Within r2SCAN, Sr2IrAgAl4 (space group Amm2) is found to have a total DOS at the Fermi energy calculated with SOC of 0.46 per eV per atom.